Simulation summary

With PBEsol+D3, we obtain for a sheet of CuSnO2 (P4mm) (3 layers) (remark: doubtful) a density of electronic states g(E) within roughly 0.2 eV on either side of the Fermi level of 0.359 states/eV per atom.

Calculations on TiTaGe2Si2 (C2) with DFT-PBE yield a density of electronic states g(E) within roughly 0.2 eV on either side of the Fermi level of 0.284 states/eV per atom.

With DFT (r2SCAN), we obtain for the (100) face of tetragonal AuTlSe2 (gold thallium selenide) (I-4m2) (film 3.7 angstroms in thickness) (remark: doubtful: the cells may differ in a second way, such as a distortion that only some of them made, so their differences needn't come from the stated change) a density of electronic states g(E) within roughly 0.2 eV on either side of the Fermi level of 1.039 states/eV per atom.

Calculations on AgCuAl3 (P3m1) with SCAN yield a density of electronic states g(E) within roughly 0.2 eV on either side of the Fermi level of 0.265 states/eV per atom.

Calculations on orthorhombic CuSe2 (copper selenide) (Pnnm) with DFT-PBEsol yield a density of electronic states g(E) within roughly 0.2 eV on either side of the Fermi level of 0.472 states/eV per atom.

With PBE+D3, we obtain for the (100) face of tetragonal CsO2 (film 6.7 angstroms in thickness) a density of electronic states g(E) within roughly 0.2 eV on either side of the Fermi level of 2.365 states/eV per atom.

With DFT-PBE, we obtain for the (100) face of monoclinic CoPdSi2 (cobalt palladium silicide) (P2_1) (film 13.8 angstroms in thickness) a density of electronic states g(E) within roughly 0.2 eV on either side of the Fermi level of 0.502 states/eV per atom.

With DFT-PBE, we obtain for the (11-20) surface of PdAu (R-3m) (7.2 Å film) a density of electronic states g(E) within roughly 0.2 eV on either side of the Fermi level of 0.765 states/eV per atom.